Computed values

CHNH2 adsorbed on Ru(10-11) by rev-vdW-DF2 (remark: this method missed its lab check) => formation energy relative to CH4(g), NH3(g) and H2(g) 0.21 eV
chlorine interstitial defect in amorphous In-Ga-Zn oxide of metal composition In:Ga:Zn = 1:3:2, at a site where it relaxes in charge state -1 to a chloride ion with one Cl–Zn bond of 2.35 Å and two Cl–In bonds of 2.54 and 2.67 Å, Fermi level at the CBM, relative to ½Cl2 by HISS (remark: a learned potential made the glass; not checked against measurements; one site in one model) => defect formation energy, q = -1 -1.01 eV
cyclo[CH2CH2CH2CHCHCH] surface species on iridium (111) by optB88-vdW//rev-vdW-DF2 (remark: the same calculation in rev-vdW-DF2 missed its lab check) => E_form using CH4 gas and H2 gas as references 3.86 eV
HCOO/Ni(111) by r2SCAN+rVV10//rev-vdW-DF2 (remark: the same calculation in rev-vdW-DF2 missed its lab check) => formation energy relative to H2O(g), CH4(g) and H2(g) 1.02 eV
STHs (O-O peroxide defect, q = +2) in a-In-Ga-O (In/Ga = 1/2), localized within a few Å of a VBM O site, initial d(O–Ga) = 1.84, 1.87, 1.89 Å, E_F = E_CBM, vs. the pristine film by HISS (remark: a learned potential made the glass; not checked against measurements, and a related check on crystals missed; one site in one model) => defect formation energy, q = +2 4.86 eV
a Si vacancy near the interface of pseudomorphic Si0.75Ge0.25 on Si(001), 3.4 Å into the Si0.75Ge0.25 from interface 1, at a site bonded to 4 Si, Fermi level at the VBM of Si0.75Ge0.25, against Si by DFT-HSE06 (remark: one site in one model; a nearby site is lower; a lower state of another sort isn't counted; not checked against measurements) => formation energy (q = 0) 3.88 eV, formation energy (q = -1) 4.50 eV
one added water molecule (whole or as two hydroxyls) in amorphous In-Zn oxide (In:Zn = 2:1), at a site beside a void where it rests at charge 0 as two hydroxyls, with O bonded to Zn at 1.94 Å, In at 2.18 Å, Zn at 2.23 Å, and O bonded to Zn at 2.20 Å, In at 2.20 Å, In at 2.21 Å, Fermi level at the conduction band minimum, against water vapour by HSE06 (relaxed in HSE06) (remark: a learned potential made the glass; not checked against measurements, and a related check on crystals missed; without dispersion; one site in one model) => defect formation energy, q = 0 -0.49 eV
cyclo[CH(SiI)CHCHCHCH] adsorbed on Sc/Si-terminated ScSi(010) (axes c < a < b) by rev-vdW-DF2 (remark: this method missed its lab check; some starts fell apart, so it may be short-lived) => energy of formation from HI(g), SiH4(g), CH4(g) and H2(g) 3.72 eV
CCCCC adsorbed on Si-terminated CoSi2(111) by optB88-vdW//rev-vdW-DF2 (remark: the same calculation in rev-vdW-DF2 missed its lab check; the surface itself rearranges) => E_form using CH4 gas and H2 gas as references 9.63 eV
atomic C adsorbed on Mo/N-terminated β-Mo2N(001) by r2SCAN+rVV10//rev-vdW-DF2 (remark: the same calculation in rev-vdW-DF2 missed its lab check) => E_form using CH4 gas and H2 gas as references 0.73 eV
TiCpN adsorbed on N/Ti-terminated TiN(100) by RPBE//rev-vdW-DF2 (remark: the same calculation in rev-vdW-DF2 missed its lab check) => reaction energy to form it from solid titanium and gaseous CH4, NH3 and H2 6.00 eV
Al(CH3)2Cl2 adsorbed on Al-terminated Al3Ta(110) by RPBE//rev-vdW-DF2 (remark: the same calculation in rev-vdW-DF2 missed its lab check) => reaction energy to form it from solid aluminum and gaseous CH4, HCl and H2 -1.71 eV
SiH2Cl on Si-terminated C54 TiSi2(111) with a preadsorbed titanium density of 17.6 × 10¹⁴ atoms/cm², surface cell area 1.36 nm² by RPBE//rev-vdW-DF2 (remark: the same calculation in rev-vdW-DF2 missed its lab check on clean surfaces; the program warned about an electronic state; an adsorbed state may be short-lived) => formation energy relative to SiH4(g), HCl(g) and H2(g) -2.71 eV, change in adsorption energy relative to the clean surface (positive = weaker binding) -2.03 eV
oxygen interstitial defect in amorphous In-Ga-Zn oxide of metal composition In:Ga:Zn = 4:1:1, site that forms a peroxide in charge state 0, with O–In bond lengths of 2.10 and 2.37 Å for one O and 2.23 and 2.28 Å for the other, E_F at the CBM, referenced to ½O2 by HISS (remark: a learned potential made the glass; not checked against measurements, and a related check on crystals missed; one site in one model) => defect formation energy, q = 0 0.45 eV, defect formation energy, q = -2 -2.18 eV
N on O's site in amorphous In-Ga-Zn oxide (In:Ga:Zn = 2:1:2), at an O site originally bonded to Zn at 1.88 Å, Ga at 2.07 Å, In at 2.16 Å, In at 2.34 Å, Fermi level at the conduction band minimum, against ½N2 and ½O2 by DFT-HSE06 (remark: a learned potential made the glass; not checked against measurements, and a related check on crystals missed; a single hole may be bound too weakly; one site in one model) => defect formation energy, q = 0 4.74 eV
O_i in a-Ga-Zn-O (Ga:Zn = 5:1), site that forms a peroxide in charge state 0, with O–Ga bond lengths of 1.93 and 1.95 Å for one O and 2.02 and 2.04 Å for the other, E_F at the CBM, referenced to ½O2 by DFT-HSE06 (remark: a learned potential made the glass; not checked against measurements, and a related check on crystals missed; one site in one model; includes a lasting rearrangement of the glass) => defect formation energy, q = 0 0.94 eV, defect formation energy, q = -2 -2.57 eV
O vacancy that has trapped two H in amorphous In–Ga–Zn oxide of composition In:Ga:Zn = 5:1:6, averaged across sites, E_F at the CBM, relative to half the O2 and half the H2 energies by HSE06 (relaxed in HSE06) (remark: a learned potential made the glass; not checked against measurements) => defect formation energy, q = +2 1.81 eV
cyclo[CH(O)CHCHCHCHCH] surface species on molybdenum (321) by rev-vdW-DF2 (remark: this method missed its lab check) => formation energy relative to H2O(g), CH4(g) and H2(g) 3.64 eV
an O vacancy near the interface of Si4O5N2 on Si(001), 4.7 Å into the amorphous Si4O5N2 from interface 1, at a site bonded to 2 Si, Fermi level at the VBM of Si, against O2 molecules by DFT-r2SCAN (remark: one site in one model; the defect moves or rebonds away from this site; probably a metastable form; not checked against measurements) => formation energy (q = +1) 6.80 eV
substitutional fluorine impurity (F_O) in amorphous In-Ga-Zn-O of composition In:Ga:Zn = 3:1:2, nearest neighbors of the original O atom: Zn (1.98 Å), Ga (2.01 Å), In (2.08 Å), In (2.18 Å), E_F = E_C, vs. ½F2 and ½O2 by HISS (remark: a learned potential made the glass; not checked against measurements; one site in one model; may include the glass's own relaxation) => defect formation energy, q = +1 -0.42 eV, defect formation energy, q = -1 -0.14 eV
CH3CNCH adsorbed on δ-Ni2Si(100) (b < a < c setting) with Ni termination by RPBE//rev-vdW-DF2 (remark: the same calculation in rev-vdW-DF2 missed its lab check) => formation energy relative to CH4(g), NH3(g) and H2(g) 5.03 eV
Cl on O's site in amorphous In-Ga oxide (In:Ga = 3:1), at an O site originally bonded to In at 2.15 Å, In at 2.16 Å, In at 2.17 Å, In at 2.21 Å, Fermi level at the conduction band minimum, against ½Cl2 and ½O2 by HISS (remark: a learned potential made the glass; not checked against measurements; one site in one model) => defect formation energy, q = +1 2.99 eV, defect formation energy, q = -1 4.12 eV
AlHF adsorbed on W(110) by optB88-vdW//rev-vdW-DF2 (remark: the same calculation in rev-vdW-DF2 missed its lab check) => formation energy using bulk aluminum and the gas-phase HF molecule as references -3.28 eV
N(CH3)2/Rh(111) by RPBE//rev-vdW-DF2 (remark: the same calculation in rev-vdW-DF2 missed its lab check) => formation energy relative to CH4(g), NH3(g) and H2(g) 2.51 eV
interstitial O in amorphous In-Ga oxide (In:Ga = 2:1), at a site where it rests at charge 0 as a peroxide ion, with O bonded to Ga at 1.90 Å, In at 2.28 Å, and O bonded to Ga at 1.89 Å, In at 2.48 Å, Fermi level at the conduction band minimum, against ½O2 by DD-PBE0 (remark: a learned potential made the glass; not checked against measurements, and a related check on crystals missed; one site in one model) => defect formation energy, q = 0 0.80 eV, defect formation energy, q = -2 -1.19 eV
O vacancy near the interface in HfO2/SiO2/Si(001), 1.6 Å into the amorphous HfO2 from interface 2, the first interface of SiO2 with HfO2, at a site bonded to 3 Hf, Fermi level at the VBM of Si, against O2 molecules by DFT-r2SCAN (remark: one site in one model; the defect moves or rebonds away from this site; a lower structure may be missing; not checked against measurements) => formation energy (q = +2) 3.37 eV
cyclo-C(CH2)CCHCHCH_ads at the Al/Sc-terminated Al3Sc(111) surface by r2SCAN+rVV10//rev-vdW-DF2 (remark: the same calculation in rev-vdW-DF2 missed its lab check) => E_form using CH4 gas and H2 gas as references 6.73 eV
N on O's site in amorphous InGaZnO4 of low density (5.24 g/cm³), at an O site originally bonded to Ga at 1.84 Å, Ga at 1.84 Å, Zn at 2.04 Å, Fermi level at the conduction band minimum, against ½N2 and ½O2 by DD-PBE0 (remark: a learned potential made the glass; not checked against measurements, and a related check on crystals missed; a single hole may be bound too weakly; one site in one model) => defect formation energy, q = 0 4.43 eV
CH2CCH adsorbed on RhAl(110) exposing both Al and Rh atoms by rev-vdW-DF2 (remark: this method missed its lab check) => E_form using CH4 gas and H2 gas as references 3.29 eV
AlH(N,N'-dimethylacetamidinato) on the (0001) surface of cobalt, Me-amd: N,N'-dimethylacetamidinate by optB88-vdW//rev-vdW-DF2 (remark: the same calculation in rev-vdW-DF2 missed its lab check) => reaction energy to form it from solid aluminum and gaseous CH4, NH3 and H2 1.36 eV
CHCHCHCC on Si-terminated NbSi2(10-12) by r2SCAN+rVV10//rev-vdW-DF2 (remark: the same calculation in rev-vdW-DF2 missed its lab check) => E_form using CH4 gas and H2 gas as references 5.74 eV
CH3CCH3 adsorbed on CoSi(100) exposing both Co and Si atoms by r2SCAN+rVV10//rev-vdW-DF2 (remark: the same calculation in rev-vdW-DF2 missed its lab check; the slab's lower magnetic state isn't used) => E_form using CH4 gas and H2 gas as references 1.93 eV